At the r2SCAN with HSE06 band edges level, the Li_i defect in cotunnite-type CaH2 (in the growth regime where the defect forms most readily) shows an E_form (EF at midgap) of 0.47 eV. According to r2SCAN with HSE06 band edges, the Se_B defect in CuBSeS (Cc) (in the growth regime where the defect forms most readily) has an E_form (EF at midgap) of 3.24 eV.